Simulation summary

At the RPBE//rev-vdW-DF2 level, SiH3N(CH3)2 adsorbed on Si-terminated Mo3Si(110) precovered with 14.8 F per nm² (lateral cell area: 1.35 nm²) (remark: the same calculation in rev-vdW-DF2 missed its lab check on clean surfaces; the surface itself rearranges; the layer rearranges into a lower form than its reference; an adsorbed state may be short-lived; it may split as it lands; may include a further rebuilding of the surface) shows an adsorption energy (negative values indicate binding) of 0.46 eV. According to rev-vdW-DF2//r2SCAN+rVV10, atomic N adsorbed on AlN(0001), with three F for every four top Al atoms (coverage of 1.00 nm⁻²) (remark: not checked against measurements; the slab has an unscreened polarization field; a bond of the surface opens) has an E_ads (negative for stable adsorption) of -2.69 eV and an adsorption energy with respect to 1/2 N2(g) of 2.46 eV. At the r2SCAN+rVV10 level, acetic acid adsorbed on β-Si3N4(10-10) with 4.5 NH2 and 4.5 NH per nm² (molecular adsorption, coverage 0.76 nm⁻²) (remark: not checked against measurements) shows an E_ads (negative for stable adsorption) of -0.98 eV. At the RPBE//rev-vdW-DF2 level, CH3CH2I on I-precovered Mo(110) (5.3 I/nm²) (lateral cell area: 1.12 nm²) (remark: the same calculation in rev-vdW-DF2 missed its lab check on clean surfaces) shows an adsorption energy (negative values indicate binding) of 0.31 eV and a change in adsorption energy relative to the clean surface (positive = weaker binding) of 0.87 eV. According to rev-vdW-DF2, InMe3 adsorbed on TiN(111), with a full layer of F in the places of the next N (molecular adsorption, coverage 1.08 nm⁻²) (remark: not checked against measurements; an idealized termination) has an E_ads (negative for stable adsorption) of -0.42 eV. According to r2SCAN+rVV10//rev-vdW-DF2, C2H4 adsorbed on Al/Cu-terminated η2-CuAl(001) (axes b < c < a) (remark: the same calculation in rev-vdW-DF2 missed its lab check) has an adsorption energy (negative values indicate binding) of -1.38 eV and an energy of formation from CH4(g) and H2(g) of 1.24 eV. According to RPBE//rev-vdW-DF2, RhCl(PF3)2 on B-precovered Rh(211) (11.2 B/nm²) (lateral cell area: 1.78 nm²) (remark: the same calculation in rev-vdW-DF2 missed its lab check on clean surfaces; the surface itself rearranges; a bond is so stretched that an adsorbate may be little more than its pieces; it may split as it lands) has an adsorption energy (negative values indicate binding) of -2.19 eV. At the HSE06-D3//r2SCAN+rVV10 level, WCl5 adsorbate on a clean bixbyite Y2O3(111) slab (molecular adsorption, coverage 0.52 nm⁻²) (remark: not checked against measurements) shows an E_ads (negative for stable adsorption) of -4.69 eV.